BiScO4 [P2/c] was studied in HSE, where its atomic volume equals 12.5 Å³ per atom.

Zn4SeS3 [I-42m, no. 121] was studied in HSE, where its atomic volume equals 20.7 Å³ per atom.

Sn2ZnCdCu4S8 [C2, no. 5] was studied in HSE, where its atomic volume equals 20.8 Å³ per atom.

Au2Pd3Sc [Cmmm, no. 65] was studied in r²SCAN, where its atomic volume equals 16.3 Å³ per atom.

Within r²SCAN, CuPt-ordered GaInP2 [R3m, no. 160] is found to have an atomic volume of 23.0 Å³ per atom.

Mo3Nb4Ti [Pmmm, no. 47] was studied in r²SCAN, where its atomic volume equals 16.8 Å³ per atom.

Within r²SCAN, Mn3CdSr8Ge8O4S24 [I-4, no. 82] is found to have an atomic volume of 23.8 Å³ per atom.

Lu3TaO7 [C2221] was studied in r²SCAN, where its atomic volume equals 12.8 Å³ per atom.